Calculated properties

| formula | space group | measured | theory | G [GPa] | tensile modulus [GPa] |
|---|---|---|---|---|---|
| L12 Pt₃Al | - | - | DFT-r2SCAN | 101 | 266 |
| Ba₄Ag₃Si₂₀ | R3c | - | DFT-r2SCAN | 40 | 102 |
| NaMo₃Si₆N₁₂ | P-62m | - | r²SCAN+rVV10 | 56 | 145 |
| cubic BaF₂ | - | shear modulus = 25.5 GPa (298 K, Hill average of single-crystal elastic constants, ultrasonic), Young's modulus = 65 GPa (cubic, polycrystal, 293 K) | DFT-r2SCAN | 26 | 67 |